Simulation summary

compound & case & theory & remark & energy barrier to polarisation reversal, ΔE_b [meV per formula unit] \\
\hline
Pca2_1 HfO₂:Sn with 6.25% Sn on the cation sublattice and 3.12% uncompensated O vacancies on the O sublattice & zero stress, single Hf₃₀Sn₂O₆₂ SQS cell, homogeneous polarization switching with polar and spacer layers interchanged & r2SCAN+rVV10 & not checked against measurements; another path to the same state is lower & 92.7 \\